film of hexagonal KSnAs(10-10) on cubic cesium lead chloride (100) by r2SCAN+rVV10 with HSE06 band edges → valence offset (film less substrate) 0.97 eV
I-42d MgGeAs2(110) on F-43m AlAs(110) by HSE06 (remark: not checked against measurements) → valence offset (film less substrate) 0.22 eV, conduction offset (film less substrate) -0.23 eV